First-principles data

At the r²SCAN level, Y2Ba2O5 (P21/c, no. 14) (remark: doubtful) shows a hole effective mass (harmonic mean over directions) of 6.002 m₀.
At the r²SCAN level, Ti2ZrBa3O9 (Pmm2, no. 25) (biaxial ε_∥ = +1%, (010) plane) (remark: doubtful) shows a hole effective mass (harmonic mean over directions) of 1.378 m₀.
According to LDA, C7H6N2 (P21) (at 1.5 GPa) (remark: doubtful) has a hole effective mass (harmonic mean over directions) of 5.115 m₀.
According to PBEsol, ZrHf3O8 (I-42m, no. 121) (biaxial ε_∥ = -1%, (001) plane) (remark: doubtful) has a hole effective mass (harmonic mean over directions) of 1.248 m₀.
At the r²SCAN level, H4MnO2Cl2 (C2/m, no. 12) (+1.5% uniaxial deformation along [001]) (remark: not the ground state; doubtful) shows a hole effective mass (harmonic mean over directions) of 1.983 m₀.
At the r²SCAN level, AlInSbAs (P3m1, no. 156) shows a hole effective mass (harmonic mean over directions) of 0.135 m₀, a VRH shear modulus G of 29.86 GPa, a Young's modulus E in the Hill approximation of 76.15 GPa, an elastic tensor component C11 of 100.0 GPa and an elastic tensor component C12 of 39.14 GPa.
At the r2SCAN+D3(BJ) level, C2Br6Se (P21/m) (at 3 GPa) shows a hole effective mass (harmonic mean over directions) of 0.620 m₀.
According to rVV10, C8H9NSe (P-1, no. 2) (biaxial ε_∥ = +0.75%, (001) plane) (remark: doubtful) has a hole effective mass (harmonic mean over directions) of 3.324 m₀.